First-principles data

[DFT (PBEsol)] Ag11AuAlSn3 (space group P4/mmm) (remark: doubtful): density of states N(E) averaged over approximately EF ± 0.4 eV = 0.273 states/eV per atom
[hybrid DFT (HSE06)] ZnN2H4Te (space group P2_1), neutral V_H (site 4 of 4), 32-atom supercell, elemental reference states: formation energy = 1.82 eV
[HSEsol] Ca2N2I (space group C2/c): computed bandgap = 0.00 eV
[hybrid DFT (HSE06)] Y5Ni2As (space group Fmmm): density of states N(E) averaged over approximately EF ± 0.4 eV = 0.641 states/eV per atom
[SG4] Ba2In6Sn (10-10) surface (space group P-3m1), film 11.7 angstroms in thickness: computed bandgap = 0.00 eV
[rev-vdW-DF2] ZrSn3S8 (space group P2/m): E_form = -0.78 eV/atom
[DFT (r2SCAN)] Ti3FeCoZn (space group I4/mmm) (remark: doubtful): density of states N(E) averaged over approximately EF ± 0.4 eV = 0.604 states/eV per atom, DOS spin polarization near EF = 33.18 %, maximum local spin moment = 1.622 μ_B
[DFT (r2SCAN)] In3PAs2 (100) surface (space group Imm2), film 6.4 angstroms in thickness: CBM depth below vacuum = 4.43 eV
[DFT (PBEsol)] Ir6Al2B (111) surface (space group Fm-3m), film 13.6 angstroms in thickness: density of states N(E) averaged over approximately EF ± 0.2 eV = 0.678 states/eV per atom
[hybrid DFT (HSE06)] Pb3SnS2Se2 (space group Pmm2), P_Se (next to 6 Pb), substitution level 1/8: computed largest energy gap near the Fermi level = 0.243 eV, computed highest occupied to lowest unoccupied eigenvalue gap = 0.000 eV
[HISS] InTaO3 (space group C2/m): computed lowest direct band-gap energy E_dir = 2.429 eV, hole effective mass mh* harmonically averaged over directions = 1.496 m0
[SOGGA] Ga7Al3 (100) surface (space group C2/m), film 22.2 angstroms in thickness (remark: doubtful: it includes the strain energy of another functional's geometry): specific surface energy = 0.95 J/m^2